HO2⁻-mediated oxidation of the Si-Si bond of SiF3-Si(SiH3)2GeH3 (cluster model for SiGe) in water, stepwise oxidation mechanism, 3 additional explicit waters, etchant concentration 1 mol/L by PBE0-D3(BJ)/SMD//B3LYP-D4 (remark: this method missed its lab check) => Gibbs energy barrier at 25 °C (largest rise from the reactants or any minimum reached first) 30.5 kJ/mol, log10 of the Eyring rate per bond in s⁻¹ (25 °C, 1 mol/L of etchant) 7.5
amorphous In-Ga-Zn oxide (In:Ga:Zn = 2:3:1), O atom (bonded to 1 In and 2 Ga; 1.95 Å from the defect) at interstitial H (charge +1; as a hydroxyl; nearest metals Ga at 2.5 Å, In at 2.6 Å, Ga at 2.7 Å, In at 2.9 Å and Ga at 2.9 Å) by LAK on r2SCAN geometries (remark: such values missed their lab check; a learned potential made the glass) => quadrupole coupling C_Q of ¹⁷O -4.71 MHz
adsorbate-free amorphous InGaZnO4, band of the antisymmetric C-H stretch of CH3 bonded to Al (4 modes per cell) at the reacting site before the step AlMe2* → AlMe* + Me* (earlier: AlMe3 monomer dissociates at its bond to Me), 1.2 nm² supercell by rev-vdW-DF2 (remark: one small patch, and a learned potential made the glass) => mean length of the stretching bonds 1.106 Å
O vacancy next to 2 substitutional N on 2 neighboring O sites, near the interface of amorphous HfO2 on amorphous In2O3, a-HfO2 side of interface 1, d = 1.0 Å by DFT-r2SCAN (remark: one site in one model; one charge is only metastable; involves a charge at which two N have bonded as N2 or its anion; the defect moves or rebonds away from this site; includes a wider rearrangement of the stack; an unsure charge correction; its depth differs with its charge; the same calculation in HSE06 missed its lab check) => transition level above valence band of amorphous In2O3 (+5/+2) 1.80 eV